First-principles data

| Compound | System | Functional | Empty surface states below conduction bottom [eV] | Tensile surface stress averaged over directions [N/m] |
|---|---|---|---|---|
| T2-Al2C2Mg(10-10) surface | outermost layer a half layer of Mg, subsurface AlC | DFT (r2SCAN) | 0.75 | 0.7 |
| beta′-MoO3(010) surface | outermost layer 2 O, subsurface Mo2O3 | DFT (r2SCAN) | 0.20 | 1.2 |